Simulation summary

At the r²SCAN level, the $\mathrm{Mo_{Ti}}$ defect in Zr$_3$Ti$_3$Ge$_2$P [P$\bar{6}$2m] (1 in 9) shows a lattice parameter a of 6.975 Å, a unit-cell parameter c of 3.730 Å, an average distance from the dopant site to its 12 nearest neighbors of 2.890 Å and a ΔV$_{atom}$/V$_{atom}$ of -0.386 %.
At the r²SCAN level, Sc$_4$NiCu$_3$ [P4/mmm] shows a lattice parameter a of 3.198 Å and a unit-cell parameter c of 12.98 Å.
At the HSE06+D3 level, the $\mathrm{As_{S}}$ defect (site 2 of 3) in ordered SiS$_{1.5}$Se$_{0.5}$ [Cm] (1 in 24) shows a lattice parameter a of 11.65 Å, a lattice parameter b of 5.620 Å, a unit-cell parameter c of 5.608 Å, an average distance from the dopant site to its 2 nearest neighbors of 2.346 Å and a ΔV$_{atom}$/V$_{atom}$ of 0.159 %.
According to r²SCAN, TaCo$_4$Al$_3$ [I4/mmm] has a lattice parameter a of 4.105 Å and a unit-cell parameter c of 11.58 Å.
According to r²SCAN, the $\mathrm{Pt_{Ir}}$ defect (site 2 of 2) in SrIr$_2$P$_2$ [P3$_2$] (1 in 18) has a lattice parameter a of 6.756 Å, a unit-cell parameter c of 7.111 Å, an average distance from the dopant site to its 4 nearest neighbors of 2.352 Å and a ΔV$_{atom}$/V$_{atom}$ of 0.540 %.
According to GGA-PBEsol, AgBiF$_5$ [C2/c] has a lattice parameter a of 9.221 Å, a lattice parameter b of 7.640 Å and a unit-cell parameter c of 7.529 Å.
According to r²SCAN, Mg$_6$Si$_2$N [Fm$\bar{3}$m] has a lattice parameter a of 8.462 Å, a D$_{calc}$ of 2.368 g/cm³, an average nearest-neighbor distance ⟨d$_{NN}$⟩ of 2.286 Å and a shortest nearest-neighbor distance of 2.085 Å.
At the r²SCAN level, the $\mathrm{Zn_{Si}}$ defect (next to 6 Hf and 2 Si) in HfSi$_2$ [C2/c] (1 in 20) shows a lattice parameter a of 3.662 Å, a lattice parameter b of 14.56 Å, a unit-cell parameter c of 3.653 Å, an average distance from the dopant site to its 8 nearest neighbors of 2.715 Å and a ΔV$_{atom}$/V$_{atom}$ of 0.273 %.
According to r²SCAN, Pt substituting for Ta in KTaO3 [Pm-3m] (1 in 7) has a lattice parameter a of 3.985 Å, an average distance from the dopant site to its 6 nearest neighbors of 1.991 Å and a ΔV$_{atom}$/V$_{atom}$ of -0.791 %.
At the HSE level, In2PAs [Pmn21] shows a lattice parameter a of 4.246 Å, a lattice parameter b of 17.00 Å, a unit-cell parameter c of 5.995 Å, a D$_{calc}$ of 5.150 g/cm³, an average nearest-neighbor distance ⟨d$_{NN}$⟩ of 2.584 Å and a shortest nearest-neighbor distance of 2.559 Å.
According to HSE, V substituting for Ta (site 2 of 2) in SrTa4O11 [P6322] (1 in 8) has a lattice parameter a of 6.300 Å, a unit-cell parameter c of 12.16 Å, an average distance from the dopant site to its 6 nearest neighbors of 1.936 Å and a ΔV$_{atom}$/V$_{atom}$ of -0.797 %.
According to r²SCAN, BaMg$_2$AgGe [I4mm] has a lattice parameter a of 4.587 Å and a unit-cell parameter c of 12.12 Å.
According to r²SCAN, Y$_2$S$_2$Te [Immm] has a lattice parameter a of 4.195 Å, a lattice parameter b of 5.354 Å, a unit-cell parameter c of 13.47 Å, a D$_{calc}$ of 4.055 g/cm³, an average nearest-neighbor distance ⟨d$_{NN}$⟩ of 2.793 Å and an average bond length from Y to its 6 closest atoms of 2.843 Å.
According to r²SCAN, the $\mathrm{Ca_{Co}}$ defect in C15 TiCo$_2$ [Fd$\bar{3}$m] (1 in 16) has a lattice parameter a of 6.692 Å, an average distance from the dopant site to its 6 nearest neighbors of 2.488 Å and a ΔV$_{atom}$/V$_{atom}$ of 5.270 %.
According to r²SCAN, the $\mathrm{Ni_{Si}}$ defect (next to 3 Co, 3 Mo, 1 Ru and 3 Si) in Mo$_3$RuCo$_2$Si$_3$ [P3m1] (1 in 12) has a lattice parameter a of 3.939 Å, a unit-cell parameter c of 9.895 Å, an average distance from the dopant site to its 10 nearest neighbors of 2.624 Å and a ΔV$_{atom}$/V$_{atom}$ of -0.311 %.
At the HSE level, BaZnOS [P3m1] shows a lattice parameter a of 4.022 Å, a unit-cell parameter c of 6.149 Å, a D$_{calc}$ of 4.834 g/cm³, an average nearest-neighbor distance ⟨d$_{NN}$⟩ of 2.197 Å and a shortest nearest-neighbor distance of 1.906 Å.